Simulation summary

Compound & Case & Functional & Shortest bond length Co-Co [Å] & Longest bond length Co-Co [Å] & Bond length Co-N (to the adsorbate) [Å] \\
\hline
pristine Co(0001) & surface Co atom (bonded to 9 Co, and to N of the adsorbate; 0.2 Å above the adsorbate-free surface's top heavy atom) beside intact adsorbed HNMe2, surface coverage 1.19 nm⁻² & r²SCAN+rVV10 & 2.49 & 2.55 & 2.12 \\